When ZrW2MoS8 (space group P-6m2) is calculated with PBE+D3(BJ), the theoretical density is 6.140 g/cm^3, the average nearest-neighbor distance is 2.443 Å, the cell length a is 3.239 Å, the c lattice constant is 24.15 Å and the average Zr-site bond length (6 nearest neighbors) is 2.503 Å.

We ran DFT (PBEsol) on Si3P4 (space group P63/m) and found that its theoretical density is 2.325 g/cm^3, its average nearest-neighbor distance is 2.242 Å, its cell length a is 9.697 Å, its c lattice constant is 3.651 Å and its average P-site bond length (3 nearest neighbors) is 2.248 Å.